Computed values

Ba₃AsPO₂Se₆ in P3m1
functional: MACE-MPA-0 (machine-learned potential)
remark: doubtful: the cell and its end members may not have kept one structure
mixing energy relative to Ba₃P₂O₂Se₆ and Ba₃As₂O₂Se₆ in the P3̄m1 structure: 0.660 meV per atom